Crystal & Space group & Case & Method & Surface energy [J/m²] \\
\hline
iron rhodium silicide FeRh₄Si₂ & Pnma & (103) surface & DFT (r2SCAN) & 2.15 \\
KLi₂BN₂ & I4/mmm & (100) surface & DFT (r2SCAN) & 0.65 \\
V-Cr compound V₈Cr & I4/mmm & (301) surface & DFT (r2SCAN) & 2.49 \\
lead zirconium oxide PbZrO₃ & Amm2 & (010) surface & r2SCAN+rVV10 & 1.48 \\